ScSiSe3 in P-31m
functional: r²SCAN+rVV10
volume: 24 A^3/atom

Ni3B7O13I in R3c, rhombohedral, temperature: 300
functional: Boltzmann equation in r²SCAN+U
remark: without scattering by spins
average κ_lat (r2SCAN+U, 300 K): 7.22 W m⁻¹ K⁻¹
smallest principal value of the lattice thermal conductivity tensor at 300 K from the Boltzmann transport equation with r²SCAN+U: 6.89 W m⁻¹ K⁻¹
κL,max/κL,min at 300 K from the r²SCAN+U phonon BTE: 1.15

BeSi2O5 in Ccc2, orthorhombic
functional: r2SCAN meta-GGA
shear modulus μ: 59 GPa
Young's modulus: 141 GPa

Rb8In27Sb19 in R3, temperature: 300
functional: Boltzmann equation in r²SCAN+rVV10
lattice thermal conductivity (κxx + κyy + κzz)/3 at 300 K (r2SCAN, BTE): 0.42 W m⁻¹ K⁻¹
lowest directional κL at 300 K (r2SCAN, phonon BTE): 0.42 W m⁻¹ K⁻¹
ratio of largest to smallest principal lattice thermal conductivity at 300 K from the phonon Boltzmann equation at the r²SCAN level: 1.03
average frequency-normalised phonon broadening at 300 K from r2SCAN including dispersion interactions: 4.4 %
relative coherence contribution to the lattice thermal conductivity at 300 K (dispersion-corrected r2SCAN): 35 %

V3Ti2O10 in Pmn21, orthorhombic
functional: HSEsol
clamped-ion dielectric permittivity ε(∞): 6.70
lowest zone-centre optical mode frequency: 89 cm^-1
maximum zone-center phonon frequency with LO-TO splitting: 889 cm^-1
average frequency of the IR-active modes: 169 cm^-1
maximum refractive index n over all polarization directions: 2.63

CoYC in P42/mmc, tetragonal
functional: r2SCAN meta-GGA
shear modulus μ: 66 GPa
Young's modulus: 170 GPa

ScMgAg2 in Fm-3m
functional: phonons alone in r²SCAN, at 300 K
electron λ_mfp (300 K, r2SCAN): 8.0 nm

LiMgVO4 in Imma
functional: r²SCAN+U
incompressibility: 125 GPa

GaInZnGeAs4 in I-4, tetragonal, start: r²SCAN, carriers: electrons
functional: G0W0 from r²SCAN, with spin-orbit coupling where it matters, averaged at 300 K, over all directions
mean G₀W₀ electron effective mass: 0.05 m_e

In2PtSe4 in I4/m, tetragonal
functional: r²SCAN+rVV10
magnetization M: 0.0 μB/atom

ErSi in Pnma, orthorhombic
functional: r2SCAN meta-GGA
min. mode Gruneisen parameter at Γ (wavenumbers over 50 cm⁻¹): 0.86
mode Grüneisen parameter γi for the highest zone-centre optical mode: 1.81
pressure derivative of the highest zone-centre vibrational frequency: 6.56 cm⁻¹ per GPa
ω_max(Γ) without LO-TO splitting: 359 cm^-1
pressure-induced shift rate of the highest-frequency Raman peak: 6.56 cm⁻¹ per GPa
B (hydrostatic compression): 99 GPa

Hf4NH5 in R3m
functional: r2SCAN meta-GGA
volume: 10 A^3/atom